Calculated properties

hexagonal AlC₂MoTi₂ (space group No. 186) was studied in r²SCAN+SOC, where its density of states within about 0.4 eV of the Fermi level equals 0.339 states/eV per atom.